LaY3Rh3PtSbTe3 in R3m was studied in r²SCAN+rVV10, where its shear modulus G equals 45 GPa and its Young's modulus (Y) equals 118 GPa. Within r²SCAN, MnCuSi2P4 in No. 82 is found to have a magnetic moment of 0.50 μB per atom. Within r²SCAN+rVV10, cesium iodate in No. 160 is found to have a magnetic moment of 0.00 μB per atom. the Rh-Sn compound RhSn in No. 189 was studied in r²SCAN, where its incompressibility equals 147 GPa. the La2MgSiO6 (02-21) surface in No. 148 was studied in PBEsol, where its E_surf equals 1.41 J/m². barium zinc antimonide (BaZn2Sb2) in No. 164 was studied in HSE06 (remark: without spin-orbit coupling), where its calculated band gap equals 0.20 eV. CsKTiMoN4 in No. 29 (temperature: 300) was studied in Boltzmann equation in PET-MAD, on a structure that the potential relaxed and DFT didn't, where its coherence (tunnelling) conductivity normalised to total κ_L at 300 K (BTE, MLIP force constants) equals 58.55 %, its relative weight of the four-phonon channel in the scattering of phonons that carry heat, from MLIP-based Boltzmann transport at 300 K equals 16.8 %, its phonon mean free path at which the normalized cumulative κ_L reaches 0.5 (BTE with an MLFF, T = 300 K) equals 1.6 nm, its κ_ph(300 K) along a from Boltzmann transport with a machine-learned force field equals 1.35 W m⁻¹ K⁻¹, its κ_lat along the b axis at 300 K from the phonon Boltzmann equation with a machine-learned potential equals 1.38 W m⁻¹ K⁻¹ and its c-axis lattice thermal conductivity at 300 K from the Boltzmann transport equation with a machine-learned potential equals 1.31 W m⁻¹ K⁻¹. indium aluminum oxide (InAlO3) in No. 194 was studied in HSE06, where its calculated E_g^dir equals 4.39 eV. Within r²SCAN, the Ta-Nb-Re compound Ta2NbRe2 in No. 139 is found to have a calculated density of 16.61 g cm⁻³, a decomposition energy ΔE_d (compound minus competing phases) of 19 meV atom⁻¹, an atomization energy per atom of 7.80 eV atom⁻¹ and a total density of states (TDOS) at E_F of 0.26 per eV per atom. Within r²SCAN+U, CaIrO3-type Ga2O3 in Cmcm (no spin) is found to have a calculated density of 6.75 g cm⁻³. In the lab, Ga2O3 (alpha, R-3c) shows a density of 6.44 g/cm³. HfZrN2 in R-3m (spin-orbit: if heavy) was studied in the Boltzmann equation for a metal (r²SCAN, scaled by Ziman's formula, with PBEsol's spin-orbit correction), where its electrical resistivity due to phonon scattering at 77 K in the Ziman approximation, using r2SCAN with any correction for spin-orbit interaction equals 2.29 micro-ohm cm. Mg2Sb2Te5 in No. 164 was studied in rev-vdW-DF2, where its calculated density equals 5.70 g cm⁻³ and its decomposition energy ΔE_d (compound minus competing phases) equals 12 meV atom⁻¹.